Calculated properties

C4H3OsO4P [Cc] was studied in r2SCAN+rVV10, where its electron effective mass equals 3.38 electron masses.
Within r2SCAN+rVV10, the barium strontium magnesium oxide BaSr2Mg3O6 [C2] is found to have an electron effective mass of 0.42 electron masses.
Within DFT (r2SCAN), MgIn2Se4 [P-42m] is found to have an electron effective mass of 0.17 electron masses.
Within LDA (VWN), AgYPo2 [R-3m] is found to have an electron effective mass of 0.41 electron masses.
the strontium sulfide Sr2S3 [P-1] was studied in hybrid DFT (HSE06), where its electron effective mass equals 0.44 electron masses.
Within DFT-PBEsol, KAgC2N2 [R-3m] (-3% uniaxial strain along [1-100]) (remark: doubtful) is found to have an electron effective mass of 0.79 electron masses.
arsenic(II) sulfide [C2/c] was studied in DFT (LDA) (remark: doubtful), where its electron effective mass equals 0.44 electron masses.
Within optB88-vdW, C6H7N3O3 [P21/c] (-0.8% (001) biaxial strain) (remark: doubtful) is found to have an electron effective mass of 4.03 electron masses.
the cerium zirconium oxide Ce2ZrO6 [P-3m1] was studied in optB86b-vdW (remark: doubtful), where its electron effective mass equals 4.30 electron masses.
scheelite-type CaMoO4 [I41/a] (+4.5% shear strain between [110] and [001]) was studied in vdW-DF2, where its electron effective mass equals 2.64 electron masses.
Within r2SCAN+D4, K3Na2AuO2Te [P-4m2] (+1% (001) biaxial strain) is found to have an electron effective mass of 1.02 electron masses.
Mg4WTe3O16 [C2] (-1% (001) biaxial strain) was studied in DFT-PBEsol, where its electron effective mass equals 0.49 electron masses.